Crystal  System  Functional  Remark  Zn 2p XPS binding energy shift vs. the mean over Zn atoms in the defect-free film [eV]
reduced-density amorphous InGaZnO4 (ρ = 5.24 g cm⁻³)  Zn atom (neighbours O at 1.94, 1.95, 1.98 and 2.17 Å; nearest metal In at 3.10 Å; 2.6 Å from the defect) at interstitial H (charge +1; as a hydroxyl; nearest metals Ga at 2.5 Å, Ga at 2.6 Å, Zn at 2.6 Å, In at 2.7 Å and Ga at 2.9 Å)  LAK ΔSCF on r2SCAN geometries  not checked against measurements; a learned potential made the glass; without the cell's charged background, about 0.2 eV higher per unit of positive charge  0.42